Computed values

| Compound | Case | Functional | Remark | Result |
|---|---|---|---|---|
| amorphous Si3N4, surface groups: 4.3 NH2/nm² + 4.3 NH/nm² | reaction N-H* + BuCCH → N-(BuCCH·H)* (BuCCH = 1-hexyne), 1.16 nm² cell | rev-vdW-DF2//r2SCAN+rVV10 | not checked against measurements; its edge-sharing tetrahedra may be unusually reactive; one patch of a glass that a learned potential made; the slab has a lower form | reaction energy (from the separated reactants to the adsorbed products) -1.79 eV |
| loss of one H atom from adsorbed SiH2I to the Mo(110) surface, leaving SiHI* and H* | - | optB88-vdW//rev-vdW-DF2 | not checked against measurements | reaction energy (each species adsorbed separately) -0.44 eV |
| the reaction CH3C(CH)NC* → CH3CCH* + CN* on Ni/Si-terminated NiSi(111) | - | rev-vdW-DF2 | not checked against measurements; the surface itself rearranges | reaction energy (each species adsorbed separately) -0.33 eV |
| the reaction SiF2I* → SiF2* + I* on Si-terminated NiSi2(111) | - | RPBE//rev-vdW-DF2 | not checked against measurements | reaction energy (each species adsorbed separately) 0.05 eV |